Calculated properties

Compound	Symmetry	Theory	Modulus of rigidity (G) [GPa]	Young's modulus E [GPa]
monoclinic Mg2CdTe3	Cc, monoclinic	r2SCAN	14	37
Mg2Mo3O8	P63mc	r2SCAN+U	84	219
purple gold (AuAl2)	-	r2SCAN	45	119
tetragonal ZrNbSn	I4/mmm, tetragonal	r2SCAN	47	125